Calculated properties

amorphous HfO2 with a surface fluorine density of 6.7 nm⁻², O atom (bonded to 2 H, and to Hf of the surface; donating an H bond to F) of intact adsorbed H2O, surface concentration Γ = 0.84 nm⁻²; HSE06 ΔSCF on r2SCAN+rVV10 geometries (remark: its lab check passed, but had no case like this; one small patch, and a learned potential made the glass; the surface is metastable, as it has a lower form; a bond of the surface opens); E_B(O 1s) (adsorbate-free surface E_vac = 0, calibrated to one experimental line) 540.12 eV; oxygen 1s core-electron binding energy shift (ΔCEBE) from the same level in the substrate 4.49 eV
interfacial diffusion of Ag along the Ti-terminated Rh(111)–TiN(111) coincidence boundary, 16:13 supercell match, relative rotation 13.9°, with the strain (-0.4% and -0.4%) applied to TiN; DFT (PBEsol) (remark: the same calculation in r2SCAN missed its lab check; an idealized interface; metastable, as the host can rebuild around the defect); sum of migration energy along [-101] and any defect formation energy 3.39 eV; sum of migration energy along [1-21] and any defect formation energy 3.39 eV; activation energy difference relative to bulk diffusion, along the easiest direction -0.43 eV; activation energy in the easiest direction minus the bulk value, plus the segregation energy -0.74 eV